Simulation summary

| compound | case | theory | remark | log10 of the binding constant at 25 °C |
|---|---|---|---|---|
| aqueous equilibrium [Pb(H2O)6]²⁺ + C10H12N2O8⁴⁻ ⇌ [Pb(C10H12N2O8)]²⁻ + 6 H2O | ligand, in any protonation state: ethylenediaminetetraacetate | ωB97M-V/C-PCM//B3LYP-D4 with no outer waters | the same calculation in ωB97M-V/SMD missed its lab check | 55.1 |